First-principles data

ordered Sn0.375Si0.625 (space group P-43m), uniaxially strained by +2.4% along [111] by DFT (PBEsol) -> lattice constant a 5.878 Å, density 4.062 g/cm³, mean distance to the nearest neighbour 2.476 Å, shortest distance from Si to its first shell of neighbours 2.405 Å, longest distance from Si to its first shell of neighbours 2.613 Å, mean transverse strain -0.453 %
Ba2CuSe3 (space group P-6) by DFT (PBE) -> lattice constant a 7.566 Å, lattice constant c 4.902 Å, density 3.929 g/cm³, mean distance to the nearest neighbour 2.632 Å
Ti3TaSi8 (space group Cm) by DFT (PBEsol) -> lattice constant a 7.045 Å, lattice constant b 7.164 Å, lattice constant c 6.953 Å, density 5.372 g/cm³, mean distance to the nearest neighbour 2.492 Å, β of the conventional cell 104.7 °
BiSbSe3 (space group R3m), under biaxial strain of -0.5% in the (0001) plane by PBE+D3(BJ) -> lattice constant a 4.065 Å, lattice constant c 28.39 Å, density 6.961 g/cm³, mean distance to the nearest neighbour 2.860 Å, shortest distance from Bi to its first shell of neighbours 2.853 Å, longest distance from Bi to its first shell of neighbours 3.054 Å
Hf5Al2C3 (space group R-3m) by DFT (PBE) -> lattice constant a 3.283 Å, lattice constant c 51.12 Å, density 10.25 g/cm³, mean distance to the nearest neighbour 2.411 Å
PdNiSi2 (space group P21/m), under biaxial strain of +0.75% in the (001) plane by DFT (PBEsol) -> lattice constant a 5.400 Å, lattice constant b 3.421 Å, lattice constant c 5.795 Å, density 6.865 g/cm³, mean distance to the nearest neighbour 2.332 Å, shortest distance from Pd to its first shell of neighbours 2.431 Å
BaCuCoAs2 (space group I-4m2) by DFT (PBE) -> lattice constant a 4.133 Å, lattice constant c 12.19 Å, density 6.537 g/cm³, mean distance to the nearest neighbour 2.610 Å, shortest distance from Cu to its first shell of neighbours 2.401 Å, longest distance from Cu to its first shell of neighbours 2.401 Å
ordered Si0.5Ge0.5 (space group Imm2) by DFT (PBEsol) -> lattice constant a 3.929 Å, lattice constant b 3.935 Å, lattice constant c 16.65 Å, density 3.899 g/cm³, mean distance to the nearest neighbour 2.393 Å, shortest distance from Si to another atom 2.369 Å
FePtPdNi (space group Pmmm), uniaxially strained by +2% along [010] by DFT (PBEsol) -> lattice constant a 3.597 Å, lattice constant b 3.872 Å, lattice constant c 3.788 Å, density 13.09 g/cm³, mean distance to the nearest neighbour 2.612 Å, shortest distance from Pt to its first shell of neighbours 2.612 Å
Nb2Co3Ge (space group P63/mmc) by DFT (PBE) -> lattice constant a 4.905 Å, lattice constant c 7.653 Å
HfGeSi2O8 (space group Pm), under biaxial strain of -1.5% in the (010) plane by DFT (PBEsol) -> lattice constant a 4.319 Å, lattice constant b 2.900 Å, lattice constant c 8.791 Å, density 6.564 g/cm³, mean distance to the nearest neighbour 1.819 Å, shortest distance from Hf to its first shell of neighbours 2.001 Å
Ge4SSe2Te (space group Pm), uniaxially strained by +2.4% along [100] by rev-vdW-DF2 -> lattice constant a 4.557 Å, lattice constant b 3.886 Å, lattice constant c 11.00 Å, density 5.183 g/cm³, mean distance to the nearest neighbour 2.559 Å, shortest distance from Ge to its first shell of neighbours 2.417 Å
Nb3V3Sn2 (space group R32), under biaxial strain of +1.6% in the (0001) plane by DFT-LDA -> lattice constant a 7.343 Å, lattice constant c 8.412 Å, density 8.484 g/cm³, mean distance to the nearest neighbour 2.611 Å, shortest distance from Nb to its first shell of neighbours 2.546 Å, longest distance from Nb to its first shell of neighbours 3.196 Å
MoGeSi (space group I4mm), under biaxial strain of +1.5% in the (001) plane by DFT (PBEsol) -> lattice constant a 3.294 Å, lattice constant c 7.962 Å, density 7.561 g/cm³, mean distance to the nearest neighbour 2.615 Å, shortest distance from Mo to its first shell of neighbours 2.647 Å, longest distance from Mo to its first shell of neighbours 2.716 Å
RuO2 (space group P42/mnm), at 4.5 GPa by DFT (PBE) -> lattice constant a 4.493 Å, lattice constant c 3.111 Å, density 7.037 g/cm³, mean distance to the nearest neighbour 1.943 Å, shortest distance from O to its first shell of neighbours 1.943 Å, longest distance from O to its first shell of neighbours 1.986 Å [expt.: RuO2 (C4 (rutile) type, P42/mnm) at ambient pressure: a = 4.52, c = 3.12 Å; RuO2 (rutile, P42/mnm) at ambient pressure: density 6.97 g/cm³]
ordered CdS0.6Se0.4 (space group R3m), under biaxial strain of +1% in the (0001) plane by DFT (PBEsol) -> lattice constant a 4.236 Å, lattice constant c 50.99 Å, density 5.130 g/cm³, mean distance to the nearest neighbour 2.553 Å, shortest distance from Cd to its first shell of neighbours 2.527 Å, longest distance from Cd to its first shell of neighbours 2.640 Å